Calculated properties

Formula	System	Method	Remark	Result
solid C10H16N2S4Te (SMILES S=C(S[Te]SC(=S)N1CCCC1)N1CCCC1)	molecular crystal, space group P21/c, 4 formula units per primitive cell	rev-vdW-DF2	-	mean Te-S bond length 2.582 Å; shortest intermolecular Te-S contact 3.47 Å; shortest intermolecular S-S contact 3.41 Å; shortest intermolecular S-H contact 2.76 Å
CH$_{3}$CH(CH$_{3}$)OH* → CH$_{3}$CH(CH$_{3}$)O* + H* on Ru(0001) already carrying 4.9 × 10¹⁴ C$_{2}$H$_{5}$/cm²	1.02 nm² cell	rev-vdW-DF2	this method missed its lab check on clean surfaces' barriers; the layer has a lower arrangement that the search missed; the search may have missed a lower arrangement of the layer; any barrier to entering the layer is left out	energy of the transition state relative to the gas-phase reactant 0.03 eV